Simulation summary

C (Fd-3m), interstitial Pt by r²SCAN -> nearest-neighbor Pt-C distance (charge state +2) 1.82 Å, nearest-neighbor Pt-C distance (charge state +1) 1.82 Å, nearest-neighbor Pt-C distance (charge state 0) 1.81 Å, nearest-neighbor Pt-C distance (charge state -1) 1.83 Å
Gd-substituted polar orthorhombic ZrO2 with Gd on 12.5% of cation sites and 3.12% of the O sites vacant to compensate it, fully relaxed Zr28Gd4O62 supercell, one special quasi-random structure by PBEsol (remark: not checked against measurements; a more distorted form of the stress-free polar phase is lower) -> VRH bulk modulus 201 GPa, Hill-averaged shear modulus 84 GPa